Fe4Al3, slab cut parallel to the (001) plane, about 10 Å thick ({100} on the underlying cubic axes), with In for the outermost Al by PBEsol -> work function 3.99 eV
Mn3Rh2Pt (P-3m1), (10-10) surface, 3.7 Å film by r2SCAN -> work function 4.34 eV
ZrAuGa (P-6m2, #187), (11-20) slab, 8.7 Å film by LDA -> work function 4.67 eV
Sc2SbSe (Pmmn, #59), (001) slab, 20.7 Å film by PBEsol -> work function 4.51 eV
ScZr2P (Cmcm, #63), (010) slab, 10.4 Å film by MS-PBEl -> work function 3.68 eV
Y3Ge2 (P4/mbm), (100) surface, 11.3 Å film by r2SCAN+D3(BJ) -> work function 3.09 eV
YPt2Sn (P63/mmc, #194), (10-10) slab, 11.7 Å film by r2SCAN -> work function 3.78 eV
Zr2ZnC (Cmcm), (001) surface, 6.8 Å film by BEEF-vdW -> work function 3.99 eV